According to HSE06, VO2F [P1] has a calculated smallest direct band-gap energy Eg,dir of 3.18 eV and a calculated Eg (with SOC) of 3.16 eV. According to HSE06, NaMg2(SO3)2(OH)·H2O [P-1] has a calculated smallest direct band-gap energy Eg,dir of 6.55 eV and a calculated Eg (with SOC) of 6.48 eV. At the HSE06 level, Rb2CeU3O12 [R-3m] shows a calculated smallest direct band-gap energy Eg,dir of 3.63 eV, a calculated Eg (with SOC) of 3.19 eV and a calculated direct band gap with SOC of 3.23 eV. At the HSE06 level, RbNa2TlI4 [P2/m] shows a calculated smallest direct band-gap energy Eg,dir of 4.05 eV, a calculated Eg (with SOC) of 3.52 eV and a calculated direct band gap with SOC of 3.66 eV. At the HSE06 level, RaFeTeO6 [P312] shows a calculated smallest direct band-gap energy Eg,dir of 1.52 eV and a calculated Eg (with SOC) of 1.45 eV. According to HSE06, Ba2LaMnTe5 [Cmc21] has a calculated smallest direct band-gap energy Eg,dir of 0.74 eV and a calculated Eg (with SOC) of 0.65 eV. According to HSE06, BaPbTc2O8 [C2/m] has a calculated smallest direct band-gap energy Eg,dir of 1.19 eV. According to HSE06, C7H5CuN3O2 [Pnma] has a calculated smallest direct band-gap energy Eg,dir of 3.50 eV. At the HSE06 level, K2NaRuCl6 [C2/m] shows a calculated smallest direct band-gap energy Eg,dir of 2.07 eV. According to HSE06, Ho2Be2GeO7 [P-421m] (remark: 4f levels left out) has a calculated smallest direct band-gap energy Eg,dir of 6.33 eV. At the HSE06 level, CuSeO4 [Pnma] shows a calculated smallest direct band-gap energy Eg,dir of 4.00 eV. At the HSE06 level, C17H21N [P-1] shows a calculated smallest direct band-gap energy Eg,dir of 4.87 eV and a calculated Eg (with SOC) of 4.84 eV. At the HSE06 level, CsUBr6 [R-3m] shows a calculated smallest direct band-gap energy Eg,dir of 2.67 eV. According to HSE06, TlSnVCl6 [P312] has a calculated smallest direct band-gap energy Eg,dir of 1.76 eV and a calculated Eg (with SOC) of 1.72 eV. At the HSE06 level, Pb2B2S5 [P41212] shows a calculated smallest direct band-gap energy Eg,dir of 2.47 eV, a calculated Eg (with SOC) of 1.97 eV and a calculated direct band gap with SOC of 2.01 eV. According to r2SCAN+rVV10, KPt2Te3 [R-3m] has a calculated smallest direct band-gap energy Eg,dir of 0.54 eV and a calculated Eg (with SOC) of 0.38 eV.